Simulation summary

1. Sr2Ca2In2N (I41/amd): r2SCAN electronic density of states at the Fermi level N(E_F) 0.42 per eV per atom